A neutral tungsten vacancy in a sheet of NbWS₂Se₂ (simulation box of 36 atoms) was studied in GGA-PBEsol (remark: doubtful), where its vacuum work function equals 5.8 eV.
Within DFT-LDA, the (001) surface of Hf2NbN3 [Cmcm] (8.9 Å film) is found to have a vacuum work function of 2.6 eV.
A (010) slab of TiMo₂ [Fmmm] (11.4 Å thick) was studied in r2SCAN+rVV10, where its vacuum work function equals 4.6 eV.
The (010) surface of HfTiSi4 [Amm2] (3.6 Å film) was studied in r2SCAN meta-GGA, where its vacuum work function equals 4.5 eV.